potassium tantalum oxide in #148 by hybrid DFT (HSE06) -> computed band-gap energy 6.23 eV [experimental value: KTaO3 (Pm-3m): band gap 3.6 eV (n-type)]
SrCdAsI in #166, under biaxial strain of -1% in the (0001) plane by CAM-B3LYP (remark: doubtful: the k-mesh, or the interpolation on it, may be too coarse) -> computed band-gap energy 4.59 eV
CaSrF2 in C2/m by optPBE-vdW -> computed band-gap energy 0.00 eV
Ti2Ag in I4/mmm, -1% uniaxial strain along [001] by hybrid DFT (HSE06) -> computed band-gap energy 0.00 eV
GaAlPSb in #115 by MN15 -> computed band-gap energy 2.22 eV
MgAg₂SiS₄ in #121, under 2 GPa by hybrid DFT (HSE06) -> computed band-gap energy 2.77 eV
rubidium bismuth selenide Rb₃BiSe₄ in #217 by GW (G0W0 from PBE) -> computed band-gap energy 2.17 eV
CdSnGeZnSe₄ in #6 by hybrid DFT (HSE06) -> computed band-gap energy 1.01 eV
Ni2Ga2Sn in P-3m1, -4.5% biaxial strain in the (0001) plane by DFT (PBEsol) -> computed band-gap energy 0.00 eV
CsScGeBr₆ in #149 by DSH -> computed band-gap energy 5.46 eV
LiTiRhPb in F-43m, at 2.5 GPa by rev-vdW-DF2 -> computed band-gap energy 1.05 eV
ordered Sn₀.₅Si₀.₅O₂ in #20 by M06-2X -> computed band-gap energy 8.12 eV
Ca₂AuAg intermetallic in #123 by LAK -> computed band-gap energy 0.00 eV
L12 NbRh₃, under biaxial strain of -2% in the (111) plane by HISS -> computed band-gap energy 0.00 eV
magnesium telluride in #225, under 1 GPa by QSGW -> computed band-gap energy 1.66 eV [experimental value: MgTe (zincblende, F-43m) at ambient pressure: band gap 3.4 eV (direct, low temperature)]
PoAlGaSe₄ in #82 by hybrid DFT (HSE06) -> computed band-gap energy 2.16 eV
MgAl₄ intermetallic in #87 by hybrid DFT (HSE06) -> computed band-gap energy 0.00 eV
pyrite-type SiN₂, +1% uniaxial strain parallel to [111] by hybrid DFT (HSE06) -> computed band-gap energy 6.56 eV
stannic oxide in #72, under 6 GPa by PBEsol+D3(BJ) -> computed band-gap energy 0.68 eV [experimental value: SnO2 (phase not stated): band gap 3.5 eV (approximate value, undoped n-type)]
Ni₂AuIn intermetallic in #123 by optPBE-vdW -> computed band-gap energy 0.00 eV
CsInBr2 in R-3m, +0.75% biaxial strain in the (0001) plane by WC -> computed band-gap energy 2.48 eV
tungsten indium silicide W₂InSi₃ in #99 by DFT (LDA) -> computed band-gap energy 0.00 eV
ordered chalcopyrite zinc tin phosphide, +2.4% (100) biaxial strain, out-of-plane dimension fixed by hybrid DFT (HSE06) -> computed band-gap energy 1.33 eV [experimental value: unstrained ZnSnP2 (I-42d): band gap 1.66 eV (298 K, direct)]
HfPt₂S₃Se₃ in #156 by HSE06+D3(BJ) -> computed band-gap energy 0.31 eV
francium silver chloride Fr₂AgCl₅ in #123 by hybrid DFT (HSE06) (remark: doubtful: it relaxed to a cell whose proportions differ from the given one's by over 8%) -> computed band-gap energy 0.69 eV
Y₃ScAu₄ intermetallic in #123 by hybrid DFT (HSE06) -> computed band-gap energy 0.00 eV
WReTeSe₃ in #31 by HISS -> computed band-gap energy 0.00 eV
barium calcium phosphide BaCa₂P₂ in #164 by SCAN -> computed band-gap energy 1.82 eV
Ba₂VS₂Se₂ in #139 by DFT (PBEsol) -> computed band-gap energy 0.00 eV
ordered Cd₀.₅Zn₀.₅S in #122 by BLYP -> computed band-gap energy 1.30 eV
Al2BAs3 in P3m1, +1% uniaxial strain along [0001] by hybrid DFT (HSE06) -> computed band-gap energy 1.22 eV
oxygen difluoride in #141, under 2 GPa by DD-r2SCANH -> computed band-gap energy 11.24 eV